| crystal | system | method | remark | lower end of the Cu–Cu bond-length range [Å] | length of the longest copper–copper bond [Å] | distance from surface Cu to the bonded O atom of the adsorbate [Å] |
|---|---|---|---|---|---|---|
| pristine copper (111) substrate | surface Cu atom (bonded to 9 Cu, and to O of the adsorbate; 0.1 Å above the adsorbate-free surface's top heavy atom; one of 3 alike) beside reacted N2O (split into N2 (on Cu) and O (on Cu)), coverage 1.14 per nm² | r²SCAN+rVV10 | other products may be lower | 2.46 | 2.68 | 1.88 |